formula	symmetry	functional	result
In2AlN3	P3m1	PBE	a-axis lattice constant 3.417 angstrom; lattice parameter c 16.80 angstrom; calculated density 5.840 g cm⁻³; mean nearest-neighbour (NN) spacing 2.034 angstrom; shortest Al–neighbor distance in the first coordination shell 1.883 angstrom; maximum first-shell bond length around aluminum 2.042 angstrom
Ga3As2Sb	P3m1	PBEsol	a-axis lattice constant 4.113 angstrom; lattice parameter c 10.08 angstrom; calculated density 5.407 g cm⁻³; mean nearest-neighbour (NN) spacing 2.479 angstrom